We ran r2SCAN on Cu3ScAl2O6 in C2/m and found that its mean nearest-neighbour (NN) distance of aluminum for a coordination number of 6 is 1.920 Å and its mean nearest-neighbour (NN) distance of scandium for a coordination number of 6 is 2.100 Å.
When Fe<sub>6</sub>AlGaGe<sub>4</sub> in Immm, orthorhombic is calculated with r2SCAN, the mean nearest-neighbour (NN) distance of aluminum for a coordination number of 6 is 2.499 Å.
When Sc<sub>3</sub>AlAsS<sub>3</sub> in Immm, orthorhombic is calculated with r2SCAN, the mean nearest-neighbour (NN) distance of aluminum for a coordination number of 6 is 2.623 Å.
We ran r2SCAN on Sc<sub>3</sub>In<sub>3</sub>Al<sub>2</sub>N<sub>8</sub> in P2/m, monoclinic and found that its mean nearest-neighbour (NN) distance of aluminum for a coordination number of 6 is 2.152 Å.
When ScInAl<sub>2</sub>N<sub>4</sub> in Cm, monoclinic is calculated with HSE06, the mean nearest-neighbour (NN) distance of aluminum for a coordination number of 6 is 2.117 Å.